At the HSE06 level, a F6LiSrZn(11-20) slab (P312, No. 149) (film thickness 10.3 Å) shows a calculated band gap of 0.0 eV.

According to r2SCAN, a C4NbTa2Ti(110) slab (P4/mmm, No. 123) (film thickness 6.6 Å) has a calculated band gap of 0.0 eV.

According to HSE06, CaLaPd2As2 (P-3m1) has a calculated band gap of 0.0 eV.

According to HSEsol, BaAg2BiAs (P4/nmm) has a calculated band gap of 0.0 eV.

At the PBEsol+DMFT level, a (100)-oriented film of FeScSi (approximately 10 Å thick, indexed in the unit cell of the ordered structure) shows a calculated band gap of 0.0 eV.

According to r2SCAN, Ag2Co3Rh (P1, No. 1) has a calculated band gap of 0.0 eV.

According to HSE06, a GaRu2V2(110) slab (Cmcm, No. 63) (film thickness 11.9 Å) has a calculated band gap of 0.0 eV.

At the HSE06 level, a (10-10)-oriented film of Ni2SiZr (around 10 Å in thickness, indices relative to the ordered structure's axes, outermost Ni exchanged for Ru) shows a calculated band gap of 0.0 eV.